First-principles data

crystal & space group & case & functional & remark & result \\
\hline
La2YSi2 & P4/mbm & - & r2SCAN & - & incompressibility 67 GPa \\
Sr2NiSi2 & P21/m & - & r2SCAN & the magnetic order is undecided & maximum local moment m$_{max}$ 0.27 Bohr magnetons; μ_0M_s 0.00 T; absolute value of the spin polarization at E$_{F}$ 0.00 %; energy of the lowest non-ferromagnetic order relative to the ferromagnetic state -1 meV per magnetic atom \\
Tl2HfO3 & Pnma & (101) surface & r2SCAN+rVV10 & - & ionisation energy 5.03 eV \\
Hf$_{6}$C$_{2}$N$_{5}$ & C2/m, no. 12 & - & r2SCAN & - & formation energy from the elements -1.46 eV atom⁻¹ \\
NbRh$_{4}$Sb & I4/mmm, no. 139 & - & r2SCAN & - & volume 17.8 Å3/atom \\
ScAlAs$_{2}$ & I-42d, no. 122 & - & HSE06+D3 & - & calculated E$_{g}$ (direct) 2.11 eV; calculated band-gap energy (incl. SOC) 1.87 eV; density ρ 3.76 g/cm3; decomposition energy (negative if stable) 397 meV/atom \\
Ti$_{7}$WSnO & C222$_{1}$, no. 20 & (131)-oriented surface & r2SCAN & - & surface energy 2.11 J/m^2 \\
TiSi$_{6}$(BH$_{4}$)$_{4}$F$_{24}$ & C2, no. 5 & (100)-oriented surface & band alignment in G0W0 (on r2SCAN's bands) & - & G0W0 ionization potential 9.64 eV; depth of the G0W0 quasiparticle conduction band edge below the vacuum level 3.01 eV \\
Ca3AgAlAs2Se2 & P2/m & - & HSE06 & - & calculated E$_{g}$ (direct) 1.47 eV; calculated band-gap energy (incl. SOC) 1.44 eV; density ρ 4.36 g/cm3; decomposition energy (negative if stable) 25 meV/atom \\
MoSeCl & F-43m, no. 216 & - & r2SCAN+rVV10 & - & volume 20.5 Å3/atom \\
ReIr$_{2}$ & Cmcm, no. 63 & - & r2SCAN & - & incompressibility 396 GPa \\
gadolinium titanium tantalate & Pna2$_{1}$, no. 33 & - & r2SCAN & - & volume 11.9 Å3/atom \\
NaLiGe$_{2}$N$_{2}$ & P6$_{3}$/mmc, no. 194 & - & r2SCAN+rVV10 & - & modulus of rigidity (G) 45 GPa; Young's modulus E 115 GPa \\
CaFe4Pt2 & P42/mnm & - & r2SCAN & - & incompressibility 126 GPa \\
La$_{6}$Cu$_{7}$Sb$_{8}$ & R3, no. 146 & - & r2SCAN & - & total magnetic moment per atom 0.00 μB/atom \\
barium hafnium sulfide & Pnma, no. 62 & - & r2SCAN & - & calculated band gap 1.57 eV \\
CsLa$_{3}$Hf$_{4}$Sb$_{2}$Te$_{2}$O$_{24}$ & P-3, no. 147 & - & r2SCAN & - & total magnetic moment per atom 0.00 μB/atom \\
Li$_{3}$Au$_{5}$ & Cmmm, no. 65 & (111)-oriented surface, slab: large & r2SCAN & - & H adsorption energy (r2SCAN) -0.03 eV; S adsorption energy (r2SCAN) -1.00 eV; r2SCAN-calculated ΔΔE_ads(H − S) 0.97 eV \\
Ta$_{2}$PtAl$_{3}$ & P6$_{3}$/mmc, no. 194 & - & r2SCAN & - & mean energy for a set of vacant lattice sites 2.55 eV \\
TaNb$_{2}$GeC$_{2}$ & P6$_{3}$/mmc, no. 194 & without spin polarization & r2SCAN & - & density ρ 9.71 g/cm3; cohesive energy per atom 7.24 eV atom⁻¹; D(E$_{F}$) 0.409 per eV per atom \\
Li$_{3}$GdNb$_{20}$O$_{32}$ & P1, no. 1 & - & r2SCAN & the magnetic order is undecided & maximum local moment m$_{max}$ 6.83 Bohr magnetons; μ_0M_s 0.14 T; energy of the lowest non-ferromagnetic order relative to the ferromagnetic state -13 meV per magnetic atom \\
Ca$_{7}$Ta$_{16}$TeO$_{48}$ & I-42m, no. 121 & - & r2SCANh & - & calculated band-gap energy (incl. SOC) 1.80 eV; density ρ 7.26 g/cm3; decomposition energy (negative if stable) 99 meV/atom \\
HfNBr & Pmmn & - & r2SCAN & - & formation energy from the elements -1.91 eV atom⁻¹ \\
Cs$_{5}$RbPtTe$_{2}$ & Amm2, no. 38 & (010)-oriented surface, slab: large & the study of adsorption in HSE06 (starting from r2SCAN+rVV10's structures) & - & DFT-HSE06 adsorption energy of atomic hydrogen -0.32 eV \\